Simulation summary

Task: estimate the r2SCAN+rVV10 result for a CuInP2S6-type monolayer of CuAlP2S6 (in a form with no polar shift, on the polar form's lattice) (remark: not checked against measurements).
Answer: total energy referenced to the polar configuration 169.10 meV per 10-atom cell

Q: What does DFT (r2SCAN) give for single-layer AgGaP2S6 with the CuInP2S6 structure (paraelectric reference structure, lattice constants of the ferroelectric phase) (remark: not checked against measurements; it has no polar well)?
A: The total energy referenced to the polar configuration is -0.02 meV per 10-atom cell.